DFT results

When Cd2MgHg3Zn2S8 in C2 is calculated with GGA-PBEsol, the effective mass of electrons is 0.09 mₑ.
When ordered Cd0.8Hg0.2Se in R3m is calculated with r2SCAN meta-GGA, the effective mass of electrons is 0.05 mₑ.
We ran r2SCAN meta-GGA on Ca2SnS2O2 in Pbam and found that its effective mass of electrons is 0.37 mₑ.
We ran DFT-LDA on a sheet of BiSbTe3 in Pmn21 (2 layers) and found that its effective mass of electrons is 0.14 mₑ.
We ran WC on Sc3Al2As3Se3 in Pmm2 and found that its effective mass of electrons is 0.69 mₑ.
We ran rVV10 on a sheet of InSb3S6 in P21/m (2 layers) (remark: doubtful: the cells may differ in a second way, such as a distortion that only some of them made, so their differences needn't come from the stated change) and found that its effective mass of electrons is 0.39 mₑ.
We ran GGA-PBEsol on ordered Li2Si0.5Ge0.5S3 in Cm and found that its effective mass of electrons is 0.47 mₑ.
When Al3B2As5 in Imm2 is calculated with r2SCAN+D3(BJ)+SOC, the effective mass of electrons is 0.31 mₑ.